O3 adsorbed on bare GaAs(110), coverage 0.74 per nm², intact / ωB97M-V//r2SCAN+rVV10 (remark: the same calculation in r2SCAN+rVV10 missed its lab check; at best metastable, as a reacted form is lower in r2SCAN+rVV10; a bond of the surface opens) / adsorption energy (negative if bound): -2.60 eV
cubic cobalt disilicide (Fm3̄m), fluorite-type structure, under a constant hydrostatic pressure of 8 GPa, in tension along [100], other stresses relaxed, stress and strain counted from the hydrostatic state / r²SCAN (remark: run without spin, though a magnetic state lies lower at the highest stress; past the first instability in r2SCAN) / transverse strain (perpendicular to the load and to [010], at 30% tensile strain): -8.0 % / transverse strain (perpendicular to the load and to [010], at 32.5% tensile strain): -8.4 % / transverse strain (perpendicular to the load and to [010], at 35% tensile strain): -8.7 % / transverse strain (perpendicular to the load and to [010], at 37.5% tensile strain): -9.0 % / transverse strain (perpendicular to the load and to [010], at 40% tensile strain): -9.3 % / transverse strain (perpendicular to the load and to [010], at 42.5% tensile strain): -9.5 %
Ru(0001) (clean surface), tetrakis(tert-butoxo)hafnium adsorbed on a full inhibitor layer of pyridine (bound by pyridine → pyridine*; 2.5 per nm²), less one molecule per cell,, 1.57 nm² cell / r2SCAN+rVV10 (remark: not checked against measurements) / molecular adsorption energy (negative if bound): -1.16 eV
pre-reactive complex in the gas-phase insertion reaction of RhCl(PF₃)₂ with SiH₂ to give Rh(SiH₂Cl)(PF₃)₂, singlet / ωB97X-D3(BJ) / Rh-Cl distance (bond that the reaction breaks): 2.38 Å / Rh-Cl Mayer bond order (bond that the reaction breaks): 0.49 / Rh-Si distance (bond that the reaction forms): 2.74 Å / Rh-Si Mayer bond order (bond that the reaction forms): 0.34 / Si-Cl distance (bond that the reaction forms): 2.24 Å / Si-Cl Mayer bond order (bond that the reaction forms): 0.76
amorphous In-Ga-Zn oxide (In:Ga:Zn = 2:1:2), In atom (bonded to 4 O at 2.00 to 2.11 Å) (the lower in coupling of 2 such), defect-free, quenched sample 1 / HSE06 on r2SCAN geometries (remark: such values missed their lab check, which had only other elements; a learned potential made the glass) / quadrupole coupling C_Q of ¹¹⁵In: -268 MHz
an isolated pair of neutral Al and Mn atoms, lowest electronic state found, spin-unrestricted / scalar-relativistic r2SCAN / net number of unpaired spins (0.45 Å apart): 0.00 / net number of unpaired spins (0.5 Å apart): 0.00 / net number of unpaired spins (0.6 Å apart): 0.00 / net number of unpaired spins (0.7 Å apart): 0.00 / net number of unpaired spins (0.9 Å apart): 2 / net number of unpaired spins (1 Å apart): 2
gaseous XeF3⁺, singlet, cation of: xenon trifluoride / ωB97X-D3(BJ) / shortest Xe-F distance (center to ligand): 1.830 Å / longest Xe-F distance (center to ligand): 1.870 Å / smallest F-Xe-F angle: 83 degrees / largest F-Xe-F angle: 167 degrees
monoclinic YAl₃N₄ (Cm), P_Al defect, an ordered alloy, on the 2a site with 4 N neighbours at a mean 1.96 Å / G0W0 from r2SCAN + r2SCAN relaxation energies (remark: a charge may not be stable; the host's gap may be too narrow; not converged with the cell's size; not checked against measurements) / transition level above valence band (0/-2): 3.41 eV / transition level above valence band (-2/-3): 3.68 eV
wurtzite AlN with Sc on 29.2% of the cation sites, stress-free, one quasi-random Al34Sc14N48 cell / r²SCAN (remark: the same calculation in r2SCAN+rVV10 missed its lab check) / optical permittivity perpendicular to c: 4.86 / optical permittivity along c: 5.08
bare C54-TiSi2(001), surface Ti atom (bonded to 6 Si, and to 5 C of the adsorbate; 0.5 Å above the adsorbate-free surface's top heavy atom) beside intact adsorbed Pt(MeCp)Me3, coverage 0.64 per nm² / PBEsol ΔSCF on r2SCAN+rVV10 geometries (remark: its lab check passed, but had no case like this; the thin slab distorts; the surface is metastable, as it has a lower form; partly dissociated, with a bond stretched by over 18%; at best metastable, as a reacted form is lower) / core-level Ti 2p3/2 binding-energy shift (relative to the substrate's own line): 0.89 eV
chlorinated m-HfO₂(1̄11), Cl areal density 9.2 × 10¹⁴ cm⁻², reaction Hf* + 4 Cl* + 2 Hdmae(g) → Hf vacancy + HfCl2(dmae)2(g) + 2 HCl(g) (dmae = 2-dimethylaminoethoxide) at a top Hf atom (originally bonded to 4 O and 3 Cl), 1.31 nm² cell / rev-vdW-DF2//r2SCAN+rVV10 (remark: r2SCAN+rVV10 missed its lab check on which materials etch; includes the strain of a crowded layer; may include a rearrangement of the surface) / overall reaction energy per atom removed: 0.10 eV
pristine p(2×2)-reconstructed Si(100) with buckled dimers, N atom (bonded to 2 C and Al, and to Si of the surface; one of 2 alike) of intact adsorbed Al(NMe2)3, coverage 0.85 per nm² / HSE06 ΔSCF on r2SCAN+rVV10 geometries (remark: its lab check passed, but had no case like this) / core-level N 1s binding energy (from the vacuum level of the adsorbate-free surface, calibrated to one measured line): 404.68 eV